First-principles data

Ba2ZnCd (Fm-3m); MS2; density of states within about 0.2 eV of the Fermi energy: 0.757 states/eV per atom; Fermi velocity averaged over the Fermi surface: 4.894 10⁵ m/s
Cu$_{2}$AsTe (P$\bar{6}$m2), at the lattice parameters of Pd$_{2}$AsTe; HISS; density of states within about 0.2 eV of the Fermi energy: 0.485 states/eV per atom; Fermi velocity averaged over the Fermi surface: 8.181 10⁵ m/s
NbVCN (P$\bar{6}$m2); GGA-PBEsol; density of states within about 0.2 eV of the Fermi energy: 0.603 states/eV per atom; spin polarisation in the vicinity of the Fermi level: 15.03 %; shear modulus (VRH average): 193.2 GPa; aggregate Young's modulus Y (VRH): 479.6 GPa; C$_{11}$: 514.2 GPa; C$_{12}$: 135.2 GPa
MnFe$_{2}$Co$_{3}$ (P4/mmm), -1.2% biaxial strain parallel to (110); r²SCAN; density of states within about 0.2 eV of the Fermi energy: 0.176 states/eV per atom; spin polarisation in the vicinity of the Fermi level: 64.92 %; largest local spin magnetic moment μ$_{spin}$: 3.350 μ_B; strain energy: 4.722 meV atom⁻¹; direction-averaged in-plane stress σ$_{ip}$ (positive for tension): -5.648 GPa